formula & space group & system & functional & remark & defect formation enthalpy ΔHf [eV] \\
\hline
orthorhombic intermetallic Y₂ZnAl₃ & #69 & neutral missing Zn atom, pure-element reservoirs, 36-atom supercell & DFT (PBEsol) & doubtful & 1.80 \\